Calculated properties

cubic platinum(111)/cubic YPt<sub>2</sub>(111) interface | r2SCAN+rVV10 | work of separation W<sub>sep</sub> 4.54 J/m² | d<sub>min</sub> (film–substrate) 2.60 Å | contact potential difference 2.09 eV